First-principles data

r2SCAN predicts that MnP-type nickel germanide (remark: doubtful: it includes the strain energy of another functional's geometry) has a heat of formation of -0.27 eV per atom.

PW91 gives cubic CsHgCl3 (Pm-3m) a heat of formation of -1.47 eV per atom.

PBE+U predicts that Mg6MnCoO8 (P4/mmm) has a heat of formation of -2.70 eV per atom.

PW91 predicts that tetragonal strontium bromide iodide (SrIBr) (P4/nmm) (remark: doubtful: it includes the strain energy of another functional's geometry) has a heat of formation of -2.04 eV per atom.

LDA gives monoclinic PbMnTe2 (C2/m) (remark: doubtful: it includes the strain energy of another functional's geometry) a heat of formation of -0.10 eV per atom.

MACE-MPA-0 (machine-learned potential) gives trigonal MgCdSSe (P3m1) a heat of formation of -0.98 eV per atom.

SevenNet-l3i5 (machine-learned potential) predicts that orthorhombic CrFe2 (Fmmm) (remark: doubtful: it relaxed to a cell whose proportions differ from the given one's by over 8%) has a heat of formation of -0.06 eV per atom.

PBEsol predicts that HfMoZrTiO8 (P2) has a heat of formation of -2.97 eV per atom.